Calculated properties

Crystal & Symmetry & System & Theory & Remark & Result \\
\hline
Co3Ge2Ru3Si4 & #38 & neutral vacant cobalt site (site 2 of 3), 36-atom supercell & HSE06 & - & near-Fermi-level density of states (DOS, window half-width ≈ 0.4 eV) 0.231 states/eV per atom; spin polarization ratio near the Fermi energy 32.16 %; net spin magnetisation per cell 8.154 μ_B; maximum spin magnetic moment on a single atom 1.397 μ_B \\
TaWC & P-3m1 & - & LDA & - & near-Fermi-level density of states (DOS, window half-width ≈ 0.4 eV) 0.351 states/eV per atom \\
Sc5Co2Ag & Fmmm & neutral Ag-on-Co antisite, 32-atom cell & PBEsol & - & near-Fermi-level density of states (DOS, window half-width ≈ 0.4 eV) 1.047 states/eV per atom \\
zirconium tantalum carbide (Zr2Ta3C5) & #166 & oxygen on the carbon site (site 3 of 3), 20% O doping & r2SCAN & - & near-Fermi-level density of states (DOS, window half-width ≈ 0.4 eV) 0.371 states/eV per atom \\
yttrium tantalum nitride (YTaN2) & #166 & lutetium on the yttrium site, 1 in every 7 substituted & WC & - & near-Fermi-level density of states (DOS, window half-width ≈ 0.4 eV) 0.332 states/eV per atom \\
Ta4Nb3VC8 & P2/m & - & HSE06 & - & near-Fermi-level density of states (DOS, window half-width ≈ 0.4 eV) 0.298 states/eV per atom \\
intermetallic Ti3TaSn2 & #164 & - & r²SCAN+D3(BJ) & - & near-Fermi-level density of states (DOS, window half-width ≈ 0.4 eV) 0.735 states/eV per atom \\
hafnium zirconium carbide (Hf2ZrC3) & #2 & scandium on the zirconium site, 1 in every 4 substituted & HSE06 & - & near-Fermi-level density of states (DOS, window half-width ≈ 0.4 eV) 0.143 states/eV per atom \\
Mn3Fe3Pt2Ni2 & P4mm & - & TASK & - & near-Fermi-level density of states (DOS, window half-width ≈ 0.4 eV) 0.509 states/eV per atom; spin polarization ratio near the Fermi energy -43.87 %; maximum spin magnetic moment on a single atom 4.006 μ_B \\
indium bismuth selenide (InBi4Se7) & #164 & neutral vacant bismuth site (site 2 of 2), 36-atom supercell & PBEsol+D3(BJ) & doubtful: the average over energy may be far from the value at the Fermi level itself, and can even change the other way & near-Fermi-level density of states (DOS, window half-width ≈ 0.4 eV) 0.431 states/eV per atom \\
intermetallic ZrNi4Cu & #216 & neutral nickel on the copper site, 24-atom supercell & HSE06 & - & near-Fermi-level density of states (DOS, window half-width ≈ 0.4 eV) 0.423 states/eV per atom \\
strontium gold nitride (Sr6AuN) & #12 & - & r²SCAN+D4+SOC & - & near-Fermi-level density of states (DOS, window half-width ≈ 0.4 eV) 0.721 states/eV per atom \\
intermetallic CaMg8Al4 & #12 & neutral aluminum on the magnesium site (14-fold site), 26-atom supercell & HSE06 & - & near-Fermi-level density of states (DOS, window half-width ≈ 0.4 eV) 0.344 states/eV per atom \\
intermetallic Pd2Ag7 & #162 & magnesium on the silver site (next to 10 Ag and 2 Pd), 1 in every 21 substituted & PBEsol & doubtful & near-Fermi-level density of states (DOS, window half-width ≈ 0.4 eV) 0.382 states/eV per atom \\
intermetallic ScRuPtSn & #119 & neutral ruthenium on the scandium site, 32-atom supercell & r2SCAN & - & near-Fermi-level density of states (DOS, window half-width ≈ 0.4 eV) 0.372 states/eV per atom \\
intermetallic Mg3Y3IrPt2 & #157 & neutral vacant magnesium site, 27-atom supercell & LDA & - & near-Fermi-level density of states (DOS, window half-width ≈ 0.4 eV) 0.627 states/eV per atom \\
niobium boride (Nb3B2) & #127 & gold on the niobium site (6-fold site), 1 in every 18 substituted & WC & - & near-Fermi-level density of states (DOS, window half-width ≈ 0.4 eV) 0.385 states/eV per atom \\
C8Nb3Si5 & #156 & tantalum on the niobium site (site 3 of 3), 16.7% Ta doping & HSE06 & - & near-Fermi-level density of states (DOS, window half-width ≈ 0.4 eV) 0.243 states/eV per atom \\
intermetallic Mg3Zn8Al & #8 & neutral aluminum on the magnesium site (next to 1 Al, 3 Mg and 12 Zn), 36-atom supercell & r²SCAN+D3(BJ) & - & near-Fermi-level density of states (DOS, window half-width ≈ 0.4 eV) 0.271 states/eV per atom \\
yttrium zinc nickel germanide (YZnNiGe2) & #119 & zirconium on the yttrium site, 1 in every 5 substituted & PBEsol & - & near-Fermi-level density of states (DOS, window half-width ≈ 0.4 eV) 0.254 states/eV per atom \\
D022 Pd3Ta & #139 & titanium on the tantalum site, 1 in every 9 substituted & HSEsol & - & near-Fermi-level density of states (DOS, window half-width ≈ 0.4 eV) 0.274 states/eV per atom \\
LiMgWPd9 & I4/mmm & - & PBEsol & - & near-Fermi-level density of states (DOS, window half-width ≈ 0.4 eV) 0.768 states/eV per atom; enthalpy of mixing ΔH_mix from the P4/mmm end members Mg2WPd9 and Li2WPd9 3.950 meV atom⁻¹ \\
intermetallic NbWCo4 & #164 & neutral interstitial oxygen, 36-atom supercell & PBEsol & - & near-Fermi-level density of states (DOS, window half-width ≈ 0.4 eV) 1.353 states/eV per atom \\
intermetallic IrAl3 & #194 & tantalum on the iridium site, 25% Ta doping & HSE06 & - & near-Fermi-level density of states (DOS, window half-width ≈ 0.4 eV) 0.218 states/eV per atom \\
SrCa2Ir & Cmcm & neutral Ir vacancy, 24-atom cell & HSE06 & - & near-Fermi-level density of states (DOS, window half-width ≈ 0.4 eV) 0.487 states/eV per atom \\
intermetallic SrRuIr2Ga4 & #166 & - & PBEsol & - & near-Fermi-level density of states (DOS, window half-width ≈ 0.4 eV) 0.411 states/eV per atom \\
zinc lead selenide (ZnPb3Se4) & #221 & - & r2SCAN & doubtful & near-Fermi-level density of states (DOS, window half-width ≈ 0.4 eV) 0.176 states/eV per atom \\
intermetallic Nb2Co3Ag & #40 & neutral silver on the cobalt site (site 1 of 3), 36-atom supercell & r2SCAN & - & near-Fermi-level density of states (DOS, window half-width ≈ 0.4 eV) 1.117 states/eV per atom \\
NbS7TeW3 & #156 & - & HISS & - & near-Fermi-level density of states (DOS, window half-width ≈ 0.4 eV) 0.184 states/eV per atom \\
CHf5N7Nb3 & #6 & neutral vacant niobium site (site 3 of 3), 32-atom supercell & HSE06 & - & near-Fermi-level density of states (DOS, window half-width ≈ 0.4 eV) 0.229 states/eV per atom \\
intermetallic CaAg2In5 & #71 & zinc on the silver site, 1 in every 6 substituted & r2SCAN & - & near-Fermi-level density of states (DOS, window half-width ≈ 0.4 eV) 0.294 states/eV per atom \\
CrB-type BNi & - & antimony on the nickel site, 1 in every 12 substituted & SOGGA & - & near-Fermi-level density of states (DOS, window half-width ≈ 0.4 eV) 0.451 states/eV per atom \\